DFT results

Crystal	Symmetry	Case	Functional	Remark	Result
ScMgCo$_{4}$B$_{4}$	P2$_{1}$/m, #11	(10$\bar{1}$) face, without spin polarization	r²SCAN	-	work function φ 4.23 eV
Rh$_{2}$AgZn$_{3}$	Cmmm, #65	-	r²SCAN+rVV10	-	volume 13.7 Å³ per atom
indium(I) bromide	Cmcm, #63	(010) face	r²SCAN+rVV10	-	surface formation energy 0.20 J m⁻²
tennantite (Cu$_{12}$As$_{4}$S$_{13}$)	-	(110) face	RPBE	-	DFT (RPBE) adsorption energy for O* 1.59 eV
Y$_{7}$Al$_{24}$CrO$_{48}$	C2, #5	-	HSEsol	-	volume 10.3 Å³ per atom
TiW$_{3}$	Fm$\bar{3}$m, #225	(110) face	the study of adsorption in BEEF-vdW (on RPBE's structures)	-	BEEF-vdW ensemble uncertainty in the H adsorption energy 0.05 eV
ZrNF	P21/c	-	r²SCAN	-	density 5.43 g/cc; E$_{hull}$ (compound itself excluded from the hull) -100 meV per atom; E$_{coh}$ per atom 6.61 eV/atom
Hg$_{3}$BeTe$_{4}$	P$\bar{4}$3m, #215	-	derived from HSE06, and from the study of doping limits (r²SCAN+rVV10, against HSE06's band edges)	-	doping-limit window width 1.26 eV
PtSi$_{2}$	Fm$\bar{3}$m, #225	-	r²SCAN	-	density 8.71 g/cc; E$_{hull}$ (compound itself excluded from the hull) 31 meV per atom; E$_{coh}$ per atom 5.43 eV/atom; electronic density of states at the Fermi level N(E$_{F}$) 0.25 per eV per atom
TbCuW$_{2}$O$_{8}$	P$\bar{1}$, #2	interstitial H atom ($\mathrm{H_{i}}$)	r²SCAN, against HSE06's band edges	4f levels left out	donor depth below E$_{c}$ 0.73 eV; depth of the defect's deepest level from the nearer band edge 0.73 eV; formation energy of H_i⁺ at the VBM relative to H$_{2}$ gas -0.53 eV
AgP$_{15}$	P$\bar{1}$, #2	Si substitutional on P ($\mathrm{Si_{P}}$)	r²SCAN+rVV10, against HSE06's band edges	-	depth of the defect's deepest level from the nearer band edge 0.74 eV; acceptor level above the VBM 0.74 eV; defect capture barrier E$_{b}$ (classical) 1.14 eV; acceptor-related emission peak energy 0.78 eV
lanthanum monogermanide	Pnma, #62	(010) face	r²SCAN	-	work function φ 2.87 eV